magnesium zirconium oxide MgZrO3 (space group R-3)
functional: PBEsol
remark: doubtful
κL along the c axis at 300 K: 8.482 W/mK